We ran PET-OMAD-S (machine-learned potential) on trigonal AlBP$_2$ (#156) and found that its wavenumber of the lowest-lying optical phonon at the Brillouin zone centre (negative if imaginary) is 52.51 1/cm.
When alpha-AlF$_3$ (#167) (under 5 GPa) is calculated with GGA-PBEsol, the volume strain ε$_V$ is -10.41 %.
When L12 LuPt3 (Pm-3m) is calculated with optB86b-vdW (remark: without LO-TO splitting), the highest phonon wavenumber at q = 0 (without LO–TO splitting) is 168 1/cm.
When 3C-SiC (#216) (+2% strain along [001], no Poisson relaxation) is calculated with GGA-PBEsol, the mean nearest-neighbor separation is 1.899 Å, the shortest center-to-vertex distance in the Si coordination polyhedron is 1.899 Å and the distance from silicon to the furthest atom in its first coordination sphere is 1.899 Å.